DFT results

Q: What does Meep, on r2SCAN+rVV10 with the gap of HSE06 give for monoclinic HgI₂In₂S₃ (C2)?
A: The wire grid polariser extinction ratio (ER) at 193 nm is 36.5 dB and the wire grid polariser transmission at 193 nm is 26 %.

Q: What does Meep, on r2SCAN with the gap of HSE06 give for monoclinic O₆Sn₃W (P2₁/m)?
A: The wire grid polariser extinction ratio (ER) at 193 nm is 40.9 dB and the wire grid polariser transmission at 193 nm is 27 %.

Q: What does Meep, on r2SCAN with the gap of HSE06 give for orthorhombic CdO₆Pt₃ (Cmmm) (gap: HSE06, wavelength: 193, period: 100, width: 30, height: 150)?
A: The wire grid polariser extinction ratio (ER) at 193 nm is 31.2 dB and the wire grid polariser transmission at 193 nm is 27 %.